Calculated properties

gas-phase dissociation SnHEt⁻ → SnH⁻ + C2H5
functional: ωB97M-V//ωB97X-D3(BJ)
remark: not checked against measurements
dissociation energy at 0 K: 1.97 eV

HCHO* → CH<sub>2</sub>* + O* on EtCp-precovered Ru(0001) (1.9 EtCp/nm²), in-plane cell area 1.59 nm²
functional: harmonic transition-state theory on r2SCAN+rVV10//rev-vdW-DF2
remark: the same calculation in rev-vdW-DF2 missed its lab check on clean surfaces' barriers
log10 of the forward rate constant in s⁻¹ (200 °C): 4.0
log10 of the forward rate constant in s⁻¹ (300 °C): 5.6
log10 of the forward rate constant in s⁻¹ (400 °C): 6.8
log10 of the backward rate constant in s⁻¹ (300 °C, per site at unit coverages): -5.9

gaseous FeH(CO)2, name: dicarbonylhydridoiron
functional: B2GP-PLYP-D3(BJ)//ωB97X-D3(BJ)
remark: not checked against measurements; a ground state's spin is unsure; spin-contaminated
vertical ionization energy: 7.89 eV
vertical electron affinity: 0.64 eV
adiabatic electron affinity: 1.61 eV

Si-I, substitutional Se dopant (SeSi), net spin moment: 1 μB for charge +1, 0 μB for charge 0
functional: DFT-HSE06
remark: such barriers missed their lab check, and real ones can be far lower
Marcus capture barrier (electron capture at charge +1): 0.62 eV

Y-doped rutile TiO<sub>2</sub> with 2 Y replacing Ti and 1 O vacancy per 8 formula units, lowest-energy configuration found, (101) film epitaxially strained to MoO<sub>2</sub>, space group P1, ideal rutile axes, single domain at 0 K and constant strain
functional: DFT-PBEsol
remark: the same calculation in r2SCAN+rVV10 missed its lab check; r2SCAN+rVV10 missed a lab check of how strain shifts anatase's soft mode; undoped rutile TiO2 comes out much too soft
polarization induced by 1 MV/cm (normal to the film, in the softer sense): 3.55 μC/cm²
energy density stored at 1 MV/cm (normal to the film, in the softer sense): 1.77 J/cm³

amorphous In-Ga-Zn oxide (In:Ga:Zn = 3:1:1), O atom (neighbours In at 2.24 Å (which has 6 O), In at 2.28 Å (5 O), In at 2.32 Å (6 O), Zn at 2.32 Å (5 O), In at 2.38 Å (6 O)), defect-free, quenched sample 3, 1 eV broadening, energy scale calibrated to ZnO's measured peak
functional: r2SCAN with half a core hole
remark: not checked against measurements; a learned potential made the glass
peak cross-section of the O K-edge absorption (1st of 2 peaks): 1.10 Mb
peak cross-section of the O K-edge absorption (2nd of 2 peaks): 1.12 Mb

near-interface O vacancy with 2 N substituted for 2 O beside it, for amorphous HfO<sub>2</sub> on amorphous InGa<sub>3</sub>Zn<sub>2</sub>O<sub>8</sub>, distance from interface 1 into the amorphous InGa<sub>3</sub>Zn<sub>2</sub>O<sub>8</sub>: 0.7 Å
functional: HISS
remark: one site in one model; the defect moves or rebonds away from this site; includes a wider rearrangement of the stack; the same calculation in HSE06 missed its lab check
transition level above valence band of amorphous InGa3Zn2O8 (+4/+3): 2.31 eV

the reaction MoO2(acac)2(g) + 1/3 (CH3)2NNH2(g) → Mo(s) + 1/3 CH3NCH2(g) + 11/3 CH3CHO(g) + 1/3 HCN(g) + 7/3 CO(g), acac: acetylacetonate
functional: RPBE//rev-vdW-DF2
remark: this method missed its lab check, putting depositions too far uphill
electronic reaction energy: 4.86 eV
reaction free energy with each gas at 1 bar (200 °C): 0.08 eV
reaction free energy with each gas at 1 bar (300 °C): -0.81 eV
reaction free energy with each gas at 1 bar (400 °C): -1.69 eV

In-Ga-Zn oxide (amorphous, 1:3:2 metal atomic ratio), Ga atom (with a share of the trapped electrons; neighbours O at 1.89, 1.90 and 1.96 Å; nearest metal Ga at 2.49 Å; 2.37 Å from the defect) at interstitial H (charge -1; as a hydroxyl; nearest metals Zn at 2.3 Å, Ga at 2.4 Å, Ga at 2.4 Å, In at 2.8 Å and In at 3.2 Å)
functional: DFT-r2SCAN
remark: such values missed their lab check; a learned potential made the glass; metals trap two of the electrons, and in HSE06 such forms are almost never as stable as charge +1; includes a lasting rearrangement of the glass
quadrupole coupling C_Q of ⁷¹Ga: -18.2 MHz
field-gradient asymmetry η: 0.43

Zn-Zr co-doped wurtzite AlN with 16.7% Zn and 16.7% Zr on the cation sites, (0001) growth plane, +1% biaxial strain, one quasi-random Al<sub>32</sub>Zn<sub>8</sub>Zr<sub>8</sub>N<sub>48</sub> simulation cell, free of domain walls
functional: DFT (LDA)
remark: not checked against measurements
elastic constant C11: 303 GPa
elastic constant C12: 141 GPa
elastic constant C13: 127 GPa
elastic constant C33: 231 GPa
elastic constant C44: 94 GPa

Al<sub>2</sub>O<sub>3</sub>, recoiling Al atom, structure: corundum, PKA coordination: 6 O, cell: 190 atoms, temperature: 0 K, recoil angle to a bond axis: ~3° (away from that neighbor), angle from head-on to a bonded neighbor: 14°, angle to c axis: 61°, impact parameter: 0.5 Å (O atom 1.9 Å ahead), recoil energy: 29.7 eV, one trajectory
functional: HSE06 on r2SCAN geometries
remark: not checked against measurements
energy stored in the relaxed damage: 11.23 eV

isolated neutral V–Pt diatomic system, lowest-energy state found, with respect to the isolated atoms
functional: scalar-relativistic Hartree-Fock
remark: not checked against measurements
interaction energy (0.3 Å apart): 9987.5 eV
interaction energy (0.35 Å apart): 6668.5 eV
interaction energy (0.4 Å apart): 4551.2 eV
interaction energy (0.45 Å apart): 3191.4 eV
interaction energy (0.5 Å apart): 2303.1 eV
interaction energy (0.6 Å apart): 1269.6 eV

H-terminated Ge(100)-(2×1) (one H per dimer atom), etch step (*Ge)2(*GeH)GeF + HF(g) + HF(g) → (*Ge)2GeF2 + *GeH2 + HF(g) (HF breaking the Ge-Ge dimer bond, with a second HF as the proton's relay), simulation cell of 1.28 nm²
functional: rev-vdW-DF2//r2SCAN+rVV10
remark: not checked against measurements
co-adsorption energy of both molecules before reaction (negative if bound): -0.88 eV
reaction energy (from the separated reactants to the separated products): -0.54 eV
reaction energy (from the separated reactants to the adsorbed products, before desorption): -0.96 eV
desorption energy of the gaseous product: 0.42 eV

aqueous reaction HF + H4O4Si2 (SMILES O[Si]1(O)O[SiH2]O1) → SiF(OH)2(OSiH2OH), purely implicit solvation in pure water, undissociated molecules at 1 M
functional: DLPNO-CCSD(T)/CBS//B3LYP-D4 plus ωB97M-V/SMD solvation
remark: checked against only a few measurements; the continuum hydrates HF too weakly
Gibbs energy of reaction at 25 °C: -118.9 kJ/mol

Nb2N (P-31m), Co on N's site, the lowest of the inequivalent sites, rich limits set by the pure elements or spontaneous vacancies, ignoring other compounds
functional: RPBE on r2SCAN geometries
remark: not checked against measurements
solution energy (Nb-rich, Co from bulk Co): 2.41 eV
solution energy (N-rich, Co from bulk Co): 4.84 eV

amorphous In-Ga-Zn oxide (In:Ga:Zn = 1:4:1), Ga atom (bonded to 4 O; 3.38 Å from the defect) at an O vacancy (charge 0; the missing O was bonded to 1 In and 2 Ga; nearest metals Ga at 1.3 Å, Ga at 1.7 Å, In at 2.5 Å, Ga at 3.1 Å and Ga at 3.4 Å)
functional: LAK on r2SCAN geometries
remark: such values missed their lab check; a learned potential made the glass
quadrupole coupling C_Q of ⁷¹Ga: 17.6 MHz